First-principles data

When tetragonal CdSn₃Te₄ [P4/mmm] is calculated with r2SCAN+SOC (remark: doubtful: the k-mesh, or the interpolation on it, may be too coarse), the N(E) within ~0.2 eV of E_F is 0.143 states/eV per atom. We ran LDA on a neutral H interstitial defect in trigonal Ga₆Al₂Se₅S₃ [P3m1] (48-atom cell, chemical potentials of the pure elements) (remark: doubtful: it includes the strain energy of another functional's geometry) and found that its formation enthalpy is 1.19 eV. We ran PBEsol on Fr2MoCl6 [Fm-3m] and found that its N(E) within ~0.4 eV of E_F is 0.441 states/eV per atom, its spin polarisation in the vicinity of the Fermi level is 99.71 % and its maximum spin magnetic moment on a single atom is 1.419 Bohr magnetons. When a nanosheet of monoclinic WMoS₂Te₂ [Pm] (1L nanosheet) is calculated with PET-OMAD-S (machine-learned potential) (remark: doubtful: it includes the strain energy of another functional's geometry), the E_form is -0.53 eV atom⁻¹. We ran HSE06 on a (100)-oriented film of CaPd₂InGa (roughly 9 angstroms thick, using the ordered phase's crystallographic axes) and found that its N(E) within ~0.2 eV of E_F is 0.404 states/eV per atom. We ran PBEsol on a neutral O interstitial in HfZr3Sb2As2 [P3m1] (32-atom cell, from the pure elements) and found that its formation enthalpy is -1.86 eV. When a nanosheet of monoclinic LiYI₄ [P2/m] (1L nanosheet) is calculated with HSE06+D3, the calculated E_gap is 3.28 eV. When the (100) surface of V2MoO6 [P42/mnm] (9.3 Å film) is calculated with WC, the work function is 5.54 eV. When a neutral Mg-site vacancy (12-fold site) in tetragonal Mg₈LaZn₄ [I4/mmm] (52-atom host supercell) is calculated with r2SCAN, the mean radial displacement of the defect's first coordination shell (positive outward) is -0.045 Å and the largest host-atom relaxation distance is 0.133 Å. When substitutional Li on the Cu site in tetragonal La₂Pd₃CuAl₄ [P-4m2] (site fraction 1/4) is calculated with PBEsol, the ΔE_sub is 0.27 eV. We ran HSEsol on PdTl2Br2Cl4 [I4/mmm] and found that its calculated E_g (direct) is 1.534 eV. We ran vdW-DF-C09 on a neutral Te-on-Cl antisite defect in trigonal SbTeCl [P3m1] (27-atom host supercell) (remark: doubtful: the moment doesn't fit the electron count, so bands are partly filled on this k-mesh) and found that its total magnetic moment per cell is 0.740 Bohr magnetons and its maximum spin magnetic moment on a single atom is 0.241 Bohr magnetons. When a neutral P-site vacancy (site 2 of 4) in monoclinic Al₆P₄AsSb [Pm] (48-atom host supercell) is calculated with RS-DDH, the calculated largest energy gap near the Fermi level is 0.694 eV, the calculated occupied-unoccupied gap is 0.694 eV, the total magnetic moment per cell is 1 Bohr magnetons and the maximum spin magnetic moment on a single atom is 0.095 Bohr magnetons. We ran r2SCAN on trigonal Ta₃MnGa₂C₂ [P3m1] and found that its N(E) within ~0.4 eV of E_F is 0.315 states/eV per atom, its spin polarisation in the vicinity of the Fermi level is -19.06 % and its maximum spin magnetic moment on a single atom is 3.038 Bohr magnetons. We ran HISS on a (010)-oriented film of MoRuNi (thickness: approx. 8 Å, indexing: ordered cell, substitution: Cu for outermost Ni) and found that its work function is 4.72 eV. When orthorhombic Pd₆AgAl₂ [Fmmm] is calculated with HSE06, the average volume per atom is 14.9 Å³ per atom.